DFT results

When Ga4SnO7 (Pmn21) is calculated with DFT-r2SCAN, the ρ_calc is 4.84 g cm⁻³, the energy above the lowest-energy combination of other phases is 95 meV/atom and the cohesive energy (E_coh) is 4.75 eV/atom. When ZrTaN (P4/nmm) is calculated with isotropic Eliashberg theory in r2SCAN, the Tc (isotropic Migdal–Eliashberg) is 1.9 K.